DFT results

When the reaction MoO2(acac)2* → MoO2(CH3C(O)CHC(CH2)O)(acac)* + H* on Mo(321) (acac: acetylacetonate) is calculated with r2SCAN+rVV10//rev-vdW-DF2 (remark: the same calculation in rev-vdW-DF2 missed its lab check), the E<sub>TS</sub> − E<sub>IS</sub>, with the adsorbed reactant as initial state is 0.13 eV and the energy of the activated complex relative to the reactant in the gas phase is -7.50 eV.

We ran optB88-vdW//rev-vdW-DF2 on *HCN → *CN + *H over Ru(0001) (remark: the same calculation in rev-vdW-DF2 missed its lab check) and found that its E<sub>TS</sub> − E<sub>IS</sub>, with the adsorbed reactant as initial state is 0.75 eV and its energy of the activated complex relative to the reactant in the gas phase is -1.11 eV.